DFT results

With r²SCAN with semicore states, we obtain for an In atom (bonded to 5 O at 2.00 to 2.31 Å) in amorphous InGaZnO4 of low density (4.75 g/cm³) (defect-free, quenched sample 7) (remark: such values missed their lab check, which had only other elements; a learned potential made the glass) a ¹¹⁵In nuclear quadrupole coupling constant (C_Q) of 308 MHz.